Calculated properties

r²SCAN+rVV10 run on clean (100)-oriented TiN surface, reaction CCTBA → Co2(CO)6* + C6H10* (CCTBA = dicobalt hexacarbonyl tert-butylacetylene) at a full inhibitor layer of butanethiol (bound by BuSH → C4H9S* + ½ H2; 5.6 per nm²), less one molecule per cell,, supercell area of 1.78 nm² (remark: not checked against measurements; a surface atom is drawn up, over an unknown barrier; from a constrained structure, not a true saddle; its electronic state is in doubt; the inhibitors move aside, over an unknown barrier; the reference layer relaxed to a lower form) finished: energy barrier with respect to the adsorbed state = 7.05 eV
transition-state theory on optB88-vdW//r²SCAN+rVV10 run on bare W(110), reaction Zr(NMe2)4 → C8H23N4Zr* + H* (by C-H scission; Zr(NMe2)4 = tetrakis(dimethylamido)zirconium) at a full inhibitor layer of aniline (bound by aniline → C6H6N* + ½ H2; 2.7 per nm²), less one molecule per cell,, 1.48 nm² cell, gas at 10 Pa (remark: not checked against measurements; with estimated vibrations) finished: log10 k_r (reverse reaction, k_r in s⁻¹) at 250 °C = 2.5, log10 of the reaction probability at 250 °C = -6.2
optB88-vdW//r²SCAN+rVV10 run on amorphous SiO2 dried to 1.4 free OH per nm², with strained Si atoms exposed, reaction Ru(EtCp)2 → RuC14H17* + H* (Ru(EtCp)2 = bis(ethylcyclopentadienyl)ruthenium) at a full inhibitor layer of aniline (bound by aniline → C6H6N* + H*; 1.4 per nm²), less one molecule per cell,, supercell area of 1.45 nm² (remark: not checked against measurements; one patch of a glass that a learned potential made; the slab has a lower form) finished: reaction energy from the separated reactants to the adsorbed products = -2.23 eV
transition-state theory on optB88-vdW//r²SCAN+rVV10 run on amorphous HfO2 with 6.7 OH per nm², reaction O-H* + Y(MeCp)3 → O-Y(MeCp)2* + MeCpH (Y(MeCp)3 = tris(methylcyclopentadienyl)yttrium) at a full inhibitor layer of (dimethylamino)trimethylsilane (bound by SiMe3(NMe2) + H* → SiC3H9* + C2H7N; 2.5 per nm²), 1.19 nm² cell, gas at 10 Pa (remark: not checked against measurements; a surface atom is drawn up, over an unknown barrier; one patch of a glass that a learned potential made; with estimated vibrations) finished: k_B T² d ln k_des/dT for the gaseous product at 250 °C = 0.72 eV, common logarithm of k_des in s⁻¹ for the volatile product at 250 °C = 10.2
transition-state theory on optB88-vdW//r²SCAN+rVV10 run on pristine Ru(0001), reaction [C5H14NSi]* + HfCp2Me2 → Me* + [C5H14NSi]Hf(C5H5)2Me* (HfCp2Me2 = bis(cyclopentadienyl)dimethylhafnium) at a full inhibitor layer of (dimethylamino)trimethylsilane (bound by SiMe3(NMe2) → SiC5H14N* + ½ H2; 1.9 per nm²), surface cell area 1.57 nm², p = 10 Pa (remark: not checked against measurements; from a constrained structure, not a true saddle; the product can fall back, so it assumes a further step that takes 1 s; with estimated vibrations) finished: log10 of the net turnover frequency in s⁻¹ at 150 °C, neglecting competing reactions = -14.4, log10 of the net turnover frequency in s⁻¹ at 250 °C, neglecting competing reactions = -14.4, log10 of the net turnover frequency in s⁻¹ at 350 °C, neglecting competing reactions = -14.4
r²SCAN+rVV10 run on bare Cu(111), reaction Ru(EtCp)2 → Ru(EtCp)* + EtCp* (Ru(EtCp)2 = bis(ethylcyclopentadienyl)ruthenium) at a full inhibitor layer of 1,2,4-triazole (bound by triazole → C2H2N3* + ½ H2; 5.4 per nm²), less one molecule per cell,, 1.48 nm² cell (remark: not checked against measurements; a lower path may exist; from a constrained structure, not a true saddle; the inhibitors move aside, over an unknown barrier) finished: energy of the transition state with respect to the separated reactants = 1.52 eV, energy barrier with respect to the adsorbed state = 2.28 eV
r²SCAN+rVV10 run on amorphous Si2N2O with 1.7 NH2, 3.4 OH and 3.4 NH per nm², reaction O-H* + Ru(PhEt)(Et-chd) → O-Ru(PhEt)(Et-chd·H)* (Ru(PhEt)(Et-chd) = (1-ethyl-1,4-cyclohexadiene)(ethylbenzene)ruthenium), 1.18 nm² cell (remark: its edge-sharing tetrahedra may be unusually reactive; one patch of a glass that a learned potential made; the slab has a lower form) finished: H–C bond length of the newly formed bond in the product = 1.09 angstrom, Ru–O bond length of the newly formed bond in the product = 2.11 angstrom